First-principles data

| Formula | Space group | Theory | Elastic constant C44 [GPa] | Poisson's ratio (Hill average) | Longitudinal speed of sound in a polycrystal [km/s] | Transverse speed of sound in a polycrystal [km/s] | Elastic Debye temperature [K] |
|---|---|---|---|---|---|---|---|
| Cd6SSeTe4 | P3m1, #156 | Stillinger-Weber (force field) | 21.49 | 0.286 | 3.691 | 2.021 | 213.0 |